[HSE06 hybrid DFT] Cs2AgCl [P4/mmm]: theoretical band gap = 0.89 eV